DFT results

SnV$_2$O$_6$ in P$\bar{3}$1m, #162 | r2SCAN | shear modulus μ: 113 GPa | Young's modulus (Y): 291 GPa
Ba2CePtO6 in Fm-3m | r2SCAN | shear modulus μ: 67 GPa | Young's modulus (Y): 176 GPa
Ca2VWO6 in P21/c | r2SCAN | shear modulus μ: 92 GPa | Young's modulus (Y): 233 GPa
MnSn(PO4)2 in P21/m | r2SCAN+U | shear modulus μ: 38 GPa | Young's modulus (Y): 89 GPa
Sc$_2$Ir$_3$Al in Cmmm, #65 | r2SCAN | shear modulus μ: 101 GPa | Young's modulus (Y): 260 GPa
Th$_3$Sb$_2$As$_2$ in I2$_1$3, #199 | r2SCAN+rVV10 | shear modulus μ: 50 GPa | Young's modulus (Y): 128 GPa
SiS in Cmc2$_1$, #36 | r2SCAN+rVV10 | shear modulus μ: 22 GPa | Young's modulus (Y): 54 GPa
Cu$_2$ZnSiTeS$_3$ in Cm, #8 | r2SCAN | shear modulus μ: 34 GPa | Young's modulus (Y): 90 GPa